DFT results

At the r²SCAN molecular dynamics level, one impact of a neutral 15 eV Ar atom on clean (110)-oriented tungsten surface (incident along the normal, on a line that passes 0.87 Å from W at the top and 0.84 Å from W 2.1 Å below the top, slab at 0 K) (remark: one trajectory, not a mean) shows a total kinetic energy of the atoms remaining at the end of the 270 fs trajectory of 2.18 eV, a potential energy change at the end of the simulation (270 fs) of 2.63 eV and an energy lost to the surrounding solid (modeled as damping) by the end of the simulation at 270 fs of 0.88 eV.

According to r²SCAN molecular dynamics, one impact of a neutral 6.8 eV Xe atom on clean (111)-oriented platinum surface (impact at 45° to the surface normal on a slab at 0 K, incoming line at perpendicular distances of 1.61 and 0.84 Å from two uppermost Pt atoms) (remark: one trajectory, not a mean) has a total kinetic energy of the atoms remaining at the end of the 440 fs trajectory of 0.72 eV, a potential energy change at the end of the simulation (440 fs) of 0.99 eV and an energy lost to the surrounding solid (modeled as damping) by the end of the simulation at 440 fs of 0.45 eV.

According to r²SCAN molecular dynamics, one impact of a neutral 50 eV Ar atom on clean Si(100)-p(2×2) with buckled dimers (incident along the normal, aimed at a point 0.1 Å from the middle of the widest gap between the top atoms, on a line that passes 2.00 Å from Si 1.4 Å below the top and 0.10 Å from Si 2.7 Å below the top, slab at 0 K) (remark: the slab is thin for this impact; one trajectory, not a mean) has a total kinetic energy of the atoms remaining at the end of the 690 fs trajectory of 1.96 eV, a potential energy change at the end of the simulation (690 fs) of 10.02 eV and an energy lost to the surrounding solid (modeled as damping) by the end of the simulation at 690 fs of 11.13 eV.

According to r²SCAN molecular dynamics, one impact of a neutral 48 eV Ar atom on graphite(0001) (incident along the normal, on a line that passes 0.08 Å from C at the top and 1.36 Å from C at the top, slab at 0 K) (remark: one trajectory, not a mean) has a total kinetic energy of the atoms remaining at the end of the 262 fs trajectory of 13.58 eV, a potential energy change at the end of the simulation (262 fs) of 14.11 eV and an energy lost to the surrounding solid (modeled as damping) by the end of the simulation at 262 fs of 11.81 eV.

At the r²SCAN molecular dynamics level, one impact of a neutral 35 eV Ar atom on bare Cu(111) (incident along the normal, aimed at a point 0.1 Å from the highest Cu atom, on a line that passes 0.10 Å from Cu at the top and 1.36 Å from Cu 2.1 Å below the top, slab at 0 K) (remark: one trajectory, not a mean) shows a total kinetic energy of the atoms remaining at the end of the 176 fs trajectory of 7.24 eV, a potential energy change at the end of the simulation (176 fs) of 15.39 eV and an energy lost to the surrounding solid (modeled as damping) by the end of the simulation at 176 fs of 8.15 eV.

At the r²SCAN molecular dynamics level, one impact of a neutral 15 eV Ar atom on fluorinated monoclinic HfO2(-111), with 18.3 F per nm² (incident along the normal, aimed at a point 0.1 Å from the highest Hf atom, on a line that passes 0.54 Å from F 1.8 Å above the top and 0.10 Å from Hf at the top, slab at 0 K) (remark: the total energy wasn't well conserved; one trajectory, not a mean) shows a total kinetic energy of the atoms remaining at the end of the 324 fs trajectory of 4.06 eV, a potential energy change at the end of the simulation (324 fs) of 5.30 eV and an energy lost to the surrounding solid (modeled as damping) by the end of the simulation at 324 fs of 4.02 eV.

According to r²SCAN molecular dynamics, one impact of a neutral 25 eV Ar atom on amorphous SiO2 with 4.1 Si-CH3 per nm² (incident along the normal, aimed at a point 0.1 Å from the highest Si atom, on a line that passes 1.28 Å from H 1.7 Å above the top and 1.40 Å from C 0.8 Å above the top, slab at 0 K) (remark: the total energy wasn't well conserved; one trajectory, not a mean; a learned potential made the glass) has a total kinetic energy of the atoms remaining at the end of the 241 fs trajectory of 9.30 eV, a potential energy change at the end of the simulation (241 fs) of 9.19 eV and an energy lost to the surrounding solid (modeled as damping) by the end of the simulation at 241 fs of 3.68 eV.

At the r²SCAN molecular dynamics level, one impact of a neutral 15 eV Ar atom on ML MoS2 (incident along the normal, aimed at a point 0.1 Å from the middle of the widest gap between the top atoms, on a line that passes 1.73 Å from S at the top and 1.87 Å from S at the top, slab at 0 K) (remark: one trajectory, not a mean) shows a total kinetic energy of the atoms remaining at the end of the 182 fs trajectory of 4.99 eV, a potential energy change at the end of the simulation (182 fs) of 4.17 eV and an energy lost to the surrounding solid (modeled as damping) by the end of the simulation at 182 fs of 0.23 eV.

According to r²SCAN molecular dynamics, one impact of a neutral 35 eV Ar atom on NH2/NH-terminated amorphous Si3N4 after structural rearrangement (incident along the normal, aimed at a point 0.1 Å from the middle of the widest gap between the top atoms, on a line that passes 1.87 Å from H 2.1 Å below the top and 0.54 Å from N 3.1 Å below the top, slab at 0 K) (remark: the total energy wasn't well conserved; the slab is thin for this impact; one trajectory, not a mean; a learned potential made the glass) has a total kinetic energy of the atoms remaining at the end of the 329 fs trajectory of 8.55 eV, a potential energy change at the end of the simulation (329 fs) of 9.26 eV and an energy lost to the surrounding solid (modeled as damping) by the end of the simulation at 329 fs of 18.58 eV.

According to r²SCAN molecular dynamics, one impact of a neutral 15 eV Ar atom on clean (0001)-oriented ruthenium surface (incident along the normal, aimed at a point 0.1 Å from the middle of the widest gap between the top atoms, on a line that passes 1.46 Å from Ru at the top and 1.58 Å from Ru at the top, slab at 0 K) (remark: one trajectory, not a mean) has a total kinetic energy of the atoms remaining at the end of the 196 fs trajectory of 5.49 eV, a potential energy change at the end of the simulation (196 fs) of 4.44 eV and an energy lost to the surrounding solid (modeled as damping) by the end of the simulation at 196 fs of 0.72 eV.